Calculated properties

With DFT (PBEsol), we obtain for Na3PO4 [Pmn21] a rigidity modulus of 21 GPa and a modulus of elasticity in tension of 55 GPa.
Calculations on Al5ZnAs6 [P31m] with DFT (r2SCAN) yield a rigidity modulus of 29 GPa and a modulus of elasticity in tension of 76 GPa.
Calculations on BeSiP2 [P-4m2] with DFT (r2SCAN) yield a rigidity modulus of 77 GPa and a modulus of elasticity in tension of 185 GPa.
With r2SCAN+rVV10, we obtain for AgOs2B3 [P-3m1] a rigidity modulus of 122 GPa and a modulus of elasticity in tension of 312 GPa.